Within r2SCAN, a randomly mixed alloy of TixV1−xAl3 (x = 0.75) [I4/mmm] is found to have a mixing enthalpy of 4.0 meV per atom, a mixing enthalpy interaction parameter of 0.086 eV per shared site, a calculated density of 3.51 g cm⁻³ and an excess volume relative to Vegard's law of 0.0 %. Within r2SCAN, a randomly mixed alloy of (YxSc1−x)2O3 (x = 0.25) [Ia-3] is found to have a mixing enthalpy of 24.4 meV per atom, a mixing enthalpy interaction parameter of 0.325 eV per shared site, a calculated density of 4.21 g cm⁻³ and an excess volume relative to Vegard's law of 0.1 %. Within r2SCAN, a randomly mixed alloy of Cr3.75V1.25Si3 [I4/mcm] is found to have a mixing enthalpy of 2.4 meV per atom, a mixing enthalpy interaction parameter of 0.021 eV per shared site, a calculated density of 5.71 g cm⁻³ and an excess volume relative to Vegard's law of 1.0 %. Within r2SCAN, a random alloy of SrNb0.75Ti0.25O3 [Pm-3m] is found to have a mixing enthalpy of -15.4 meV per atom, a mixing enthalpy interaction parameter of -0.411 eV per shared site, a calculated density of 5.64 g cm⁻³ and an excess volume relative to Vegard's law of -0.3 %. Within r2SCAN+rVV10, a random alloy of In3Te2Se2 [R-3m] is found to have a mixing enthalpy of 12.0 meV per atom, a mixing enthalpy interaction parameter of 0.084 eV per shared site, a calculated density of 6.34 g cm⁻³ and an excess volume relative to Vegard's law of 1.2 %. A randomly mixed alloy of (VxAl1−x)2O3 (x = 0.75) [C2/c] was studied in r2SCAN+U, where its mixing enthalpy equals 27.4 meV per atom, its mixing enthalpy interaction parameter equals 0.365 eV per shared site, its net magnetic spin moment μ_spin equals 0.00 μB per atom, its calculated density equals 4.70 g cm⁻³ and its excess volume relative to Vegard's law equals 0.4 %. Within r2SCAN, a randomly mixed alloy of GdxHo1−xTaO4 (x = 0.25) [P2/c] is found to have a mixing enthalpy of 1.1 meV per atom, a mixing enthalpy interaction parameter of 0.037 eV per shared site, a net spin magnetic moment excluding Ho 4f moments of 0.00 μB per atom, a calculated density of 9.24 g cm⁻³ and an excess volume relative to Vegard's law of 0.0 %. A random alloy of La0.375Y0.625ScO3 [Pnma] was studied in r2SCAN, where its mixing enthalpy equals 11.8 meV per atom, its mixing enthalpy interaction parameter equals 0.252 eV per shared site, its calculated density equals 5.26 g cm⁻³ and its excess volume relative to Vegard's law equals 0.2 %. A randomly mixed alloy of NixMn1−xTiO3 (x = 0.75) [R-3] was studied in r2SCAN+U, where its mixing enthalpy equals 4.3 meV per atom, its mixing enthalpy interaction parameter equals 0.116 eV per shared site, its calculated density equals 4.95 g cm⁻³ and its excess volume relative to Vegard's law equals 0.0 %. Within r2SCAN, a randomly mixed alloy of Co2Fe0.75Hf0.25Al [Fm-3m] is found to have a mixing enthalpy of 36.3 meV per atom, a mixing enthalpy interaction parameter of 0.775 eV per shared site, a net magnetic spin moment μ_spin of 1.00 μB per atom, a calculated density of 8.07 g cm⁻³ and an excess volume relative to Vegard's law of 0.1 %. A randomly mixed alloy of BPxAs1−xO4 (x = 0.476) [I-4] was studied in r2SCAN, where its mixing enthalpy equals 2.9 meV per atom, its mixing enthalpy interaction parameter equals 0.069 eV per shared site, its calculated density equals 3.25 g cm⁻³ and its excess volume relative to Vegard's law equals 0.0 %. A randomly mixed alloy of ZnGexSi1−xAs2 (x = 0.643) [I-42d] was studied in r2SCAN, where its mixing enthalpy equals 0.9 meV per atom, its mixing enthalpy interaction parameter equals 0.016 eV per shared site, its calculated density equals 5.10 g cm⁻³ and its excess volume relative to Vegard's law equals 0.0 %. Within r2SCAN, a randomly mixed alloy of AgxCu1−xGaO2 (x = 0.1) [R-3m] is found to have a mixing enthalpy of 4.6 meV per atom, a mixing enthalpy interaction parameter of 0.203 eV per shared site, a calculated density of 6.41 g cm⁻³ and an excess volume relative to Vegard's law of 0.0 %. Within r2SCAN+rVV10, a randomly mixed alloy of CdxMg1−xSe (x = 0.886) [P6_3mc] is found to have a mixing enthalpy of 1.1 meV per atom, a mixing enthalpy interaction parameter of 0.022 eV per shared site, a calculated density of 5.35 g cm⁻³ and an excess volume relative to Vegard's law of 0.0 %. A random alloy of Hg0.733Ge0.267Te [F-43m] was studied in r2SCAN+rVV10 (remark: The cell didn't keep the structure that is given, since its atoms moved up to 1.0 Å from their sites and it was strained by 5%, so its values are those of a distorted form), where its mixing enthalpy equals -19.6 meV per atom, its mixing enthalpy interaction parameter equals -0.201 eV per shared site, its calculated density equals 7.30 g cm⁻³ and its excess volume relative to Vegard's law equals -5.0 %. A random alloy of Be0.5Zn0.5SiN2 [Pna21] was studied in r2SCAN, where its mixing enthalpy equals 37.2 meV per atom, its mixing enthalpy interaction parameter equals 0.595 eV per shared site, its calculated density equals 4.16 g cm⁻³ and its excess volume relative to Vegard's law equals 0.5 %. A randomly mixed alloy of NbxY1−xB2 (x = 0.5) [P6/mmm] was studied in r2SCAN, where its mixing enthalpy equals -41.4 meV per atom, its mixing enthalpy interaction parameter equals -0.497 eV per shared site, its calculated density equals 5.96 g cm⁻³ and its excess volume relative to Vegard's law equals -1.7 %. Within r2SCAN, a random alloy of ZrGe0.5Si0.5O4 [I41/a] is found to have a mixing enthalpy of 4.3 meV per atom, a mixing enthalpy interaction parameter of 0.102 eV per shared site, a calculated density of 5.59 g cm⁻³ and an excess volume relative to Vegard's law of 0.1 %. A randomly mixed alloy of HfxMo1−xO2 (x = 0.75) [P2_1/c] was studied in r2SCAN, where its mixing enthalpy equals 13.1 meV per atom, its mixing enthalpy interaction parameter equals 0.209 eV per shared site, its net magnetic spin moment μ_spin equals 0.00 μB per atom, its calculated density equals 9.28 g cm⁻³ and its excess volume relative to Vegard's law equals 0.3 %. Within r2SCAN, a randomly mixed alloy of Zr5Ge0.75Ir2.25 [P6_3/mcm] is found to have a mixing enthalpy of 45.2 meV per atom, a mixing enthalpy interaction parameter of 0.643 eV per shared site, a calculated density of 9.97 g cm⁻³ and an excess volume relative to Vegard's law of 1.0 %. Within r2SCAN+rVV10, a randomly mixed alloy of PtxIr1−xS2 (x = 0.762) [P-3m1] is found to have a mixing enthalpy of -3.2 meV per atom, a mixing enthalpy interaction parameter of -0.053 eV per shared site, a net magnetic spin moment μ_spin of 0.00 μB per atom, a calculated density of 8.11 g cm⁻³ and an excess volume relative to Vegard's law of -3.6 %. A random alloy of PbTe0.886Se0.114 [Fm-3m] was studied in r2SCAN+rVV10, where its mixing enthalpy equals 5.8 meV per atom, its mixing enthalpy interaction parameter equals 0.115 eV per shared site, its calculated density equals 8.14 g cm⁻³ and its excess volume relative to Vegard's law equals 0.1 %. Within r2SCAN, a randomly mixed alloy of SrxCa1−xWO4 (x = 0.35) [I4_1/a] is found to have a mixing enthalpy of 5.5 meV per atom, a mixing enthalpy interaction parameter of 0.146 eV per shared site, a calculated density of 6.21 g cm⁻³ and an excess volume relative to Vegard's law of 0.1 %. Within r2SCAN, a randomly mixed alloy of VxMo1−xP4 (x = 0.75) [C2/c] is found to have a mixing enthalpy of 0.8 meV per atom, a mixing enthalpy interaction parameter of 0.021 eV per shared site, a calculated density of 3.76 g cm⁻³ and an excess volume relative to Vegard's law of -0.4 %.